Simulation summary

With r²SCAN + harmonic transition-state theory, we obtain for F migration by the interstitial mechanism in Mo2C (space group Pbcn) (in the fastest direction, along [001], under 1 bar each of HF and H2, as if the solution stayed dilute and no compound formed) (remark: not checked against measurements) a log10 P (permeability in atoms/m/s, T = 100 °C) of -30.3, a log10 P (permeability in atoms/m/s, T = 400 °C) of -9.1 and a log10 P (permeability in atoms/m/s, T = 800 °C) of 0.8.
Calculations on the reaction Si-H* + AlH3(NMe3) → Si-AlH2(NMe3)* + H2 (ligand exchange on a hydrogen-ended surface) on 2×1-reconstructed Si(100) surface with each dimer atom capped by a single hydrogen atom (1.18 nm² cell) with r²SCAN+rVV10 yield a zero-point energy correction to the activation barrier from the adsorbed state of -0.02 eV, a ΔZPE‡ relative to the separated reactants of -0.01 eV, a zero-point energy correction to the adsorption energy before reaction of 0.01 eV and a ΔE_ZPE of reaction, separated products minus separated reactants of -0.11 eV.
With r2SCAN, we obtain for Ge interstitial migration in ZrC (space group Fm-3m) (remark: not checked against measurements) an Em (3D) of 2.90 eV, a highest saddle-point energy along the Ge diffusion path relative to bulk Ge of 8.60 eV, a true interstitial energy above the ground-state configuration on a host lattice site of 1.07 eV and an Em for the direct interstitial mechanism, solute never residing on a host site of 1.83 eV.
Calculations on the etch step (*O)2SiF2 + HF(g) + NH3(g) → (*O)SiF3 + *OH + NH3(g) (HF breaking the Si-O back bond, with NH3 as the proton's relay; once the site has reacted with 1 HF) on (10-10) face of α-quartz SiO2 carrying 7.6 vicinal silanol groups per nm² (1.31 nm² cell) with HSE06-D3(BJ)//r²SCAN+rVV10 (remark: not checked against measurements; a better way to the gas may need less) yield an energy required to desorb the volatile reaction product of 0.56 eV.
With HSE06//r²SCAN+rVV10, we obtain for the reaction H(g) → H(surface) on rutile SnO2(110), initially bare, after 4.7 H per nm² were adsorbed (1.29 nm² cell) (remark: not checked against measurements; a rebuilt layer, which a real surface needn't reach; electrons probably enter the slab's conduction band, so it's sensitive to the cell and method; its electronic state is in doubt; sensitive to the slab's thickness) a mean energy of reaction for building up this coverage from zero of -3.09 eV.
With RPBE, we obtain for interstitial B at the coincidence interface of C54 TiSi2(001) with N-terminated wurtzite AlN(000-1) (one solute atom per 0.79 nm², matched at 4:9 surface cells, rotated by 0.1°, AlN strained by 2.5% and 1.9%, with a the shortest axis and c the longest) (remark: the same calculation in r2SCAN missed its lab check; an idealized interface, with no sites tried inside the AlN; the fracture surfaces are metastable; the conductor would break within itself first; includes a transfer of charge that parted faces wouldn't have) a Rice-Wang ΔW_sep per solute, solute retained on the cleaved AlN surface (< 0 embrittling) of -1.98 eV.
Calculations on vacancy-assisted Pt migration in OsAl (space group Pm-3m) (on Os's site, paired with a vacancy of Os, rich limits set by the pure elements or spontaneous vacancies, ignoring other compounds) with RPBE on r²SCAN geometries (remark: the same calculation in r2SCAN missed its lab check; an upper bound; diffusion in real samples may be far faster) yield a diffusion activation energy at the equilibrium vacancy concentration under Os-rich conditions of 3.98 eV and a diffusion activation energy at the equilibrium vacancy concentration under Al-rich conditions of 3.26 eV.
With r2SCAN, we obtain for tellurium-doped AlSb (F-43m) with a dopant concentration of 5.4×10²⁰ atoms/cm³ (3.12% of the antimony replaced) (periodic array of neutral dopants, at the undoped r2SCAN+rVV10 lattice, no spin-orbit coupling) (remark: the same calculation in HSE06 missed its lab check; the sampled k-points may miss some valleys) an optical effective mass of the undoped host with the same number of electrons added in a jellium background of 0.412 m_e and a Drude plasma frequency of the pristine host with the same electron concentration and a uniform compensating background of 1.34 eV.
With HSE06 ΔSCF on r²SCAN geometries, we obtain for an In atom (neighbours O at 2.04, 2.07, 2.19, 2.19 and 2.30 Å; nearest metal In at 3.01 Å; 3.29 Å from the defect) at an O vacancy (charge +2; the missing O was bonded to 3 In; nearest metals In at 2.3 Å, In at 2.4 Å, In at 3.3 Å, In at 3.4 Å and In at 4.0 Å) in In2O3 with an amorphous structure (remark: not checked against measurements; a learned potential made the glass; includes a lasting rearrangement of the glass; without the cell's charged background, about 0.2 eV higher per unit of positive charge) an In 3d chemical shift in binding energy, referenced to the average of all In sites in the defect-free film of 0.27 eV.
Calculations on the reaction AsH* → As* + H* (decomposition of an adsorbed fragment; the group's H moves to a surface Si atom that is two bonds from its site) bridging the two atoms of one dimer (Si and Si) on otherwise clean pseudomorphic Si0.5Ge0.5(001)-2×1 on Si (−2.0% in-plane strain) (2.36 nm² cell) with HSE06-D3(BJ)//r²SCAN+rVV10 (remark: not checked against measurements; one random arrangement of the alloy) yield a reaction energy of 0.02 eV.
With rev-vdW-DF2//r²SCAN+rVV10, we obtain for the etch step (*Ge)GeHCl2 → *GeCl + GeHCl(g) (GeHCl leaving) on Ge(111), with one H on each top Ge atom (1.25 nm² cell) (remark: r2SCAN+rVV10 missed its lab check on desorption) a reaction energy (products separated) of 1.50 eV and an energy required to desorb the volatile reaction product of 0.54 eV.
Calculations on an N atom (bonded to 1 N at 1.40 Å and 3 Ti at 2.01 to 2.07 Å; 2.6 Å from the defect's centre; in the electrode's outer plane) at interstitial O (0.3 Å into the electrode from the electrode's outer plane) in a stack of monoclinic HfO2(010) sandwiched between TiN(001) electrodes with an excess of 7.5 O atoms/nm² with PBEsol ΔSCF on r²SCAN geometries (remark: atoms' shifts narrowly missed their lab check; one small model of the interface; includes a wider rearrangement of the stack; atoms move off their sites) yield a Fermi-level-referenced N 1s binding energy (calibrated with one measured line) of 397.69 eV, a N 1s core-level shift (CLS) referenced to the mean binding energy within the electrode in the absence of the defect of 0.40 eV, a ΔE_init(N 1s) relative to the mean binding energy inside the electrode of the defect-free cell of 0.03 eV and a total minus initial-state N 1s core-level shift, both measured from the mean line inside the electrode in the defect-free model of 0.37 eV.
Calculations on the (Li_Al–Hf_Al) defect complex in wurtzite AlN (charge 0, spin 1/2, about C1 symmetry, nucleus: N with 4 Al at 1.88 to 1.90 Å, 2.89 Å from the atom with the most spin) with r²SCAN on HSE06 geometries yield a ¹⁴N nuclear quadrupole coupling constant of 0.17 MHz and a Voronoi spin population of the atom of 0.054 electrons.
Calculations on a Zn atom (bonded to 4 O; 3.84 Å from the defect) at an O vacancy (charge 0; the missing O was bonded to 3 In and 1 Zn; nearest metals In at 2.1 Å, Zn at 2.1 Å, In at 2.1 Å, In at 2.4 Å and In at 3.8 Å) in amorphous In-Zn-O with In:Zn = 5:1 with LAK on r²SCAN geometries (remark: such values missed their lab check; a learned potential made the glass; it may ionize in a larger cell) yield a ⁶⁷Zn C_Q of -22.4 MHz.
Calculations on interstitial O in non-crystalline In-Ga oxide of metal ratio In:Ga = 1:1 (at a site where it rests at charge 0 as a peroxide ion, with O bonded to Ga at 2.00 Å, In at 2.16 Å, and O bonded to In at 2.22 Å, In at 2.34 Å, In at 2.53 Å) with HISS (remark: a learned potential made the glass; not checked against measurements, and a related check on crystals missed; a single hole may be bound too weakly; one site in one model; includes a lasting rearrangement of the glass) yield a (-1/-2) thermodynamic transition level below the conduction band edge of 2.43 eV and a (-1/-2) thermodynamic transition level above the valence band edge of 1.29 eV.
Calculations on the aqueous cleavage of the In-O bond of InF2(H2O)-OIn(OH)2(H2O) (a cluster model of In2O3) by acid hydrolysis with H3O⁺ (3 further explicit waters, etchant at 1 mol/L, hydrolysis) with ωB97M-V/SMD//B3LYP-D4 (remark: this method missed its lab check; the change with temperature is unreliable; the metal has fewer neighbors than in many solids, so may react far more easily than its film; the metal may hold too few waters; ωB97M-V's barriers on metals are below measured ones; forms with a further bridge, which can be much lower, were left out) yield a log10 of the Eyring rate constant per bond (s⁻¹) at 80 °C and 1 M etchant of 5.4 and a log10 of the Eyring rate constant per bond (s⁻¹) at 160 °C and 1 M etchant of 6.6.